Simulation summary

At the r2SCAN+U level, BaErFe4O7 (C2) shows an electron effective mass m_n* (density of states) of 7.5 m_0, a CB effective density of states at room temperature of 5.1e+20 cm^-3, an energy separation to the next conduction band of the same spin of 0.52 eV, a m_h* of 5.6 m_0, a hole DOS mass m_dh of 4.4 m_0 and a hole effective density of states (Nv) at room temperature of 2.3e+20 cm^-3.